crystal, symmetry, theory, remark, ΔE_f [eV/atom]
Ca4Ru2CoIrSn8, Cm, BEEF-vdW, doubtful: it includes the strain energy of another functional's geometry, -0.39